Calculated properties

Task: estimate the r2SCAN meta-GGA result for In2O3 (Ia-3) with Se on 4.17% of the O sites (1.9×10²¹ cm⁻³) (periodic array of neutral dopants, at the undoped r2SCAN lattice, no spin-orbit coupling) (remark: not checked against measurements).
Answer: computed average second-lowest impurity-band energy in the gap above the valence-band edge 0.70 eV, computed bottom of the second-lowest impurity band in the gap above the valence band edge 0.65 eV, computed maximum energy of the second-lowest defect band in the gap above the VBM 0.77 eV, occupation of the second-lowest in-gap impurity band 100 %, Se character of the second-lowest impurity band in the band gap 30 % and projection onto Se's neighbours of the second-lowest in-gap impurity band 8 %

Q: What does HSE06 on r2SCAN geometries give for 3C-SiC (F-43m) with Ti on 3.12% of the C sites (1.5×10²¹ cm⁻³) (periodic array of neutral dopants, at the undoped r2SCAN lattice, site symmetry 3m, no spin-orbit coupling) (remark: not checked against measurements)?
A: The computed average second-lowest impurity-band energy in the gap above the valence-band edge is 1.39 eV, the computed bottom of the second-lowest impurity band in the gap above the valence band edge is 1.31 eV, the computed maximum energy of the second-lowest defect band in the gap above the VBM is 1.42 eV, the occupation of the second-lowest in-gap impurity band is 100 %, the Ti character of the second-lowest impurity band in the band gap is 45 % and the projection onto Ti's neighbours of the second-lowest in-gap impurity band is 21 %.

Q: What does LAK on r2SCAN geometries give for Se-doped In2O3 (Ia-3, 6.25% of In sites substituted, 1.9×10²¹ cm⁻³) (ordered neutral dopants, site CN = 6 (O neighbors), undoped-host lattice (r2SCAN), site sym. 1, w/o SOC) (remark: not checked against measurements; another form is close in energy, and other methods may prefer it)?
A: The computed average second-lowest impurity-band energy in the gap above the valence-band edge is 0.65 eV, the computed bottom of the second-lowest impurity band in the gap above the valence band edge is 0.39 eV, the computed maximum energy of the second-lowest defect band in the gap above the VBM is 0.71 eV, the occupation of the second-lowest in-gap impurity band is 100 %, the Se character of the second-lowest impurity band in the band gap is 15 % and the projection onto Se's neighbours of the second-lowest in-gap impurity band is 66 %.

Task: estimate the TASK on r2SCAN+rVV10 geometries result for 2H-phase MoTe2 (P63/mmc) with 6.25% substitution of N for Te (dopant density 1.6×10²¹ cm⁻³) (layered bulk, neutral dopants in a periodic supercell, undoped r2SCAN+rVV10 lattice parameters, without SOC) (remark: not checked against measurements).
Answer: computed average second-lowest impurity-band energy in the gap above the valence-band edge 1.19 eV, computed bottom of the second-lowest impurity band in the gap above the valence band edge 0.87 eV, computed maximum energy of the second-lowest defect band in the gap above the VBM 1.36 eV, occupation of the second-lowest in-gap impurity band 0.0 %, N character of the second-lowest impurity band in the band gap 0.0 % and projection onto N's neighbours of the second-lowest in-gap impurity band 77 %